First-principles data

[r²SCAN] Ga4N2PAs (I-42m) (remark: without LO-TO splitting): top zone-centre optical mode = 509 cm^-1